Formula, Case, Method, Remark, Result
aqueous-phase hydrolysis of the Si-O linkage by water in the SiF3-OSiH3 cluster representing SiO2, "pure water, 6 explicit water molecules added, via the associative pathway", PBE0-D3(BJ)/SMD//B3LYP-D4, this method missed its lab check, "Gibbs energy of the reactant complex relative to the separated reactants (25 °C) 27.4 kJ/mol; Gibbs energy of the first intermediate relative to the separated reactants (adduct, 25 °C) -0.9 kJ/mol; Gibbs energy of the second transition state relative to the separated reactants (H transfer, 25 °C) -0.3 kJ/mol; Gibbs energy of the second intermediate relative to the separated reactants (adduct, 25 °C) -4.2 kJ/mol; Gibbs energy of the product complex relative to the separated reactants (25 °C) 3.8 kJ/mol"
"breaking of the Si-O bond in a cluster model of SiO2, Si(OSiH3)2F-OSiH3, by H3PO4 with H3O⁺ participation in the aqueous phase", "3 extra explicit H2O, [preassociated etchant] = 1 M, associative mechanism", LC-ωPBE-D3(BJ)/SMD//B3LYP-D4, this method missed its lab check, "Gibbs energy of the reactant complex relative to the separated reactants (25 °C) 25.4 kJ/mol; Gibbs energy of the first transition state relative to the separated reactants (Si-O forms, 25 °C) 61.0 kJ/mol; Gibbs energy of the first intermediate relative to the separated reactants (adduct, 25 °C) 48.6 kJ/mol; Gibbs energy of the second transition state relative to the separated reactants (H transfer, 25 °C) 57.7 kJ/mol; Gibbs energy of the third transition state relative to the separated reactants (Si-O breaks, 25 °C) 66.3 kJ/mol"
the aqueous oxidation of the Si-H bond of SiH2(CH3)-H (a cluster model of hydrogen-rich SiC or SiCO) by HO2⁻, "3 further explicit waters, etchant at 1 mol/L, multistep oxidation", ωB97M-V/SMD//B3LYP-D4, this method missed its lab check, "Gibbs energy of the reactant complex relative to the separated reactants (25 °C) 19.5 kJ/mol; Gibbs energy of the first transition state relative to the separated reactants (Si-O forms, 25 °C) 38.4 kJ/mol; Gibbs energy of the intermediate relative to the separated reactants (adduct, 25 °C) 30.7 kJ/mol; Gibbs energy of the second transition state relative to the separated reactants (H-O forms, Si-H breaks, O-O breaks and H transfer, 25 °C) 87.6 kJ/mol; Gibbs energy of the product complex relative to the separated reactants (25 °C) -425.0 kJ/mol"
aqueous-phase hydrolysis of the Al-N linkage by water in the AlCl2(H2O)-NH2 cluster representing AlN, "neat H₂O, hydrolytic route, 3 added explicit H₂O", DLPNO-CCSD(T)/CBS//B3LYP-D4 plus ωB97M-V/SMD solvation, this method missed its lab check; includes the metal's uptake of water; the metal may hold too few waters, "Gibbs energy of the reactant complex relative to the separated reactants (25 °C) 2.7 kJ/mol; Gibbs energy of the transition state relative to the separated reactants (Al-N breaks, 25 °C) 36.6 kJ/mol; Gibbs energy of the product complex relative to the separated reactants (25 °C) -14.4 kJ/mol"